First-principles data

formula; symmetry; method; remark; result
In₈Mg; I4/mmm; DFT (PBEsol); -; bulk modulus 44 GPa
BaPdRhGe2; I-4m2; optB86b-vdW; doubtful: it relaxed to a cell whose proportions differ from the given one's by over 8%; density of states within about 0.2 eV of the Fermi level 0.765 states/eV per atom